Calculated properties

an unsupported 6-cation-layer (100) slab cleaved from ferroelectric o-HfO$_{2}$ (Pca21) (polar axis [001], 2 added O (peroxo) per side per 25 Å² cell) was studied in HSE06 on r²SCAN+rVV10 geometries (remark: not checked against measurements; the k-mesh can miss a band edge), where its ionisation energy I (mean of top and bottom faces) equals 8.90 eV, its EA (average of both surfaces) equals 3.87 eV and its calculated band gap E$_{g}$ (counting any surface states) equals 5.04 eV.
an unsupported 7-cation-layer (101) slab cleaved from ferroelectric o-ZrO$_{2}$ (Pca21) (polar axis: c, adsorbates: none) was studied in HSE06 on r²SCAN+rVV10 geometries (remark: this method missed its lab check; it may have no barrier to the lower form; only metastable; the k-mesh can miss a band edge), where its IP (bulk VBM, P⁺ surface) equals 6.71 eV and its ionisation energy I from bulk E$_{v}$ at the surface with negative bound charge equals 8.28 eV.
a freestanding Hf$_{0.5}$Zr$_{0.5}$O$_{2}$ membrane with ($\bar{1}$11) faces and 4 cation layers, derived from the monoclinic P21/c polymorph (alternating Hf/Zr atomic layers, clean surfaces) was studied in one-shot HSE06 on r²SCAN+rVV10 orbitals and geometries (remark: this method missed its lab check; the k-mesh can miss a band edge), where its ionisation energy from the bulk band edge (mean of both faces) equals 7.94 eV.